{"formula": "BaMg2MnSe4", "sg": "No. 63", "case": "neutral Se vacancy (next to 3 Mg and 1 Mn), 32-atom supercell", "xc": "DFT-PBEsol", "remark": "doubtful: it relaxed to a cell whose proportions differ from the given one's by over 8%", "net spin moment of the cell [μB]": 0.000, "largest spin moment on one atom [μB]": 4.216}
{"formula": "Ag2Cl5Mn", "sg": "No. 1", "case": "neutral Mn on the Ag site (4-fold site), 32-atom supercell", "xc": "DFT (r2SCAN)", "net spin moment of the cell [μB]": 22, "largest spin moment on one atom [μB]": 4.483}
{"formula": "γ-cupric molybdate", "case": "Cr at the Cu position (site 2 of 3), sublattice concentration 1/6", "xc": "DFT (r2SCAN)", "net spin moment of the cell [μB]": 7}
{"formula": "mullite-type Al4Bi2O9", "case": "Cd at the Al position (6-fold site), sublattice concentration 1/8", "xc": "r2SCAN+D3(BJ)-ATM", "remark": "doubtful", "net spin moment of the cell [μB]": 0.500, "largest spin moment on one atom [μB]": 0.103}
{"formula": "BrIN2Sr4", "sg": "No. 166", "case": "neutral Sr vacancy (site 2 of 2), 32-atom supercell", "xc": "DFT (r2SCAN)", "net spin moment of the cell [μB]": 2, "largest spin moment on one atom [μB]": 0.615}
{"formula": "open-framework Si (Si24)", "sg": "Cmcm", "case": "Se substituting for Si (site 1 of 3), 1 in 36", "xc": "DFT (r2SCAN)", "remark": "doubtful", "net spin moment of the cell [μB]": 0.223, "largest spin moment on one atom [μB]": 0.025}
{"formula": "Cs4LiNi5S8", "sg": "No. 8", "case": "far configuration", "xc": "BLYP+U", "remark": "doubtful: the moment doesn't fit the electron count, so bands are partly filled on this k-mesh", "net spin moment of the cell [μB]": 0.724, "largest spin moment on one atom [μB]": 0.055}
{"formula": "BaCuPS4", "sg": "I-4", "case": "neutral P vacancy, 28-atom cell", "xc": "DFT (LDA)", "remark": "doubtful: the moment doesn't fit the electron count, so bands are partly filled on this k-mesh", "net spin moment of the cell [μB]": 0.796, "largest spin moment on one atom [μB]": 0.125}